formula  case  theory  remark  log10 of the rate constant from the adsorbed state in s⁻¹ at 250 °C
amorphous SiO2 with 4.1 OH per nm²  reaction O-H* + AlMe2(OiPr) → O-AlMe(OiPr)* + CH4 (AlMe2(OiPr) = isopropoxodimethylaluminium) at a full inhibitor layer of (dimethylamino)trimethylsilane (bound by SiMe3(NMe2) + H* → SiC3H9* + C2H7N; 2.8 per nm²), less one molecule per cell,, 1.45 nm² cell, gas at 10 Pa  transition-state theory on optB88-vdW//r2SCAN+rVV10  not checked against measurements; an unconfirmed saddle; one patch of a glass that a learned potential made; the slab has a lower form; with estimated vibrations  6.8